trigonal CaSn2Te3 (space group P-3m1, No. 164); HSE06; computed least direct gap 0.96 eV; computed band gap with spin-orbit coupling 0.76 eV
monoclinic Sc2O3 (space group C2/m, No. 12); r2SCAN; formation energy -3.78 eV per atom; vs experimental value: Sc2O3 (Ia-3): formation enthalpy = -1870 kJ/mol, or -3.87 eV/atom